monoclinic AlGaO3, under biaxial strain of +0.75% in the (001) plane; GGA-PBEsol; energy relative to the unstrained cell 1.106 meV/atom
ordered InSe0.5S0.5, 2D form, uniaxial strain of +4% in the sheet plane, transverse to the shortest primitive vector, no Poisson relaxation; PBE0@PBE; ionization potential 6.9 eV
ordered YSc0.5In0.5N2 (C2/m, No. 12), +1.2% [001] uniaxial strain; GGA-PBEsol; volume 13 Å³ per atom
ordered Sc0.8Al0.2N (R-3m, No. 166); rSCAN (remark: doubtful: it includes the strain energy of another functional's geometry); energy of formation -2.0 eV per atom
Ge2C3 (R3m, No. 160), under biaxial strain of -0.75% in the (0001) plane; rev-vdW-DF2; theoretical band gap 0.0 eV
Ti2WHfSi4 (Pm, No. 6); WC (remark: doubtful: it includes the strain energy of another functional's geometry); energy of formation -0.6 eV per atom
Mn3W2Si (P63/mmc, No. 194); SCAN; density of states within about 0.4 eV of the Fermi level 0.713 states/eV per atom; spin polarisation near the Fermi level 44.54 %; largest spin moment on one atom 1.706 μB
AlB2-type scandium diboride, at p = 12 GPa; GGA-PBE; resistivity times mean free path, ρλ (in the basal plane) 9.046 10⁻¹⁶ Ω m²; resistivity times mean free path, ρλ (along c) 11.13 10⁻¹⁶ Ω m²